Calculated properties

Task: estimate the PBE result for the (010) surface of Cd2ZnSTe2 (Cm) (4.4 Å film).
Answer: surface energy 0.18 J/m²

Task: estimate the LDA result for a neutral missing antimony atom (v_Sb) in InAlNSb (P3m1) (36-atom simulation cell).
Answer: DOS near EF (about ±0.4 eV) 0.207 states/eV per atom

Q: What does HSE06@PBE give for Cs2HgS2 (P21/c)?
A: The calculated widest gap in the density of states around EF is 3.325 eV and the calculated gap between the highest occupied and lowest unoccupied levels is 3.325 eV.

Q: What does MS2 give for silver incorporated on the lithium sublattice (Ag_Li) (site 1 of 2) in Li6CuAl (P-6m2) (Ag doping level: 8.33%)?
A: The DOS near EF (about ±0.4 eV) is 0.355 states/eV per atom.

Q: What does PW91 give for φ-AgIn2(101) (film thickness 6.6 Å)?
A: The calculated band-gap energy is 0.00 eV.
When bulk AgIn2 (C16, I4/mcm) is measured, the band gap is 0 eV (a metal, no gap).

Q: What does HSEsol give for a 2D form of BiSb3Se3STe2 (remark: doubtful)?
A: The ionization potential (IP) is 6.18 eV.

Task: estimate the PBE result for HfZr2CN2 (I4mm).
Answer: cell volume per atom 12.3 A^3/atom

Q: What does PBEsol give for a neutral Si vacancy (4-fold site) in LaIrSi3 (I4mm) (25-atom cell, from the pure elements)?
A: The energy of formation is 2.50 eV.

Task: estimate the MACE-MPA-0 (machine-learned potential) result for a neutral missing calcium atom (v_Ca) (10-fold site) in Ca3P2O8 (R-3m) (52-atom cell, μi = μi(pure element)).
Answer: energy of formation 7.67 eV

Task: estimate the PBE result for ordered Mg0.5Zn0.5O(100) (Pmmn) (film thickness 6.1 Å) (remark: doubtful: the cells may differ in a second way, such as a distortion that only some of them made, so their differences needn't come from the stated change).
Answer: ionization potential (IP) 4.44 eV

Q: What does PBE give for MgCd2Te3(11-20) (P3m1) (film thickness 4.7 Å)?
A: The ionization potential (IP) is 5.59 eV.

Task: estimate the PET-MAD-S 1.6 (machine-learned potential) result for AgIn(11-20) (P-6m2) (film thickness 4.8 Å).
Answer: surface energy 0.66 J/m²

Task: estimate the SevenNet-l3i5 (machine-learned potential) result for neutral antisite tantalum on the yttrium sublattice (Ta_Y) in M'-yttrium tantalate (24-atom cell, μi = μi(pure element)).
Answer: energy of formation 5.40 eV

Q: What does LDA give for a 2D form of rhombohedral molybdenum disulfide (1L)?
A: The calculated band-gap energy is 1.86 eV.

Q: What does BLYP give for N substituting for O in rutile GeO2 (P42/mnm) (1 in 16) (remark: doubtful: it includes the strain energy of another functional's geometry)?
A: The substitution energy is 4.35 eV.

Q: What does MS2 give for MnNiTe2 (P-3m1) (remark: doubtful: it includes the strain energy of another functional's geometry)?
A: The ΔEf is -0.20 eV/atom.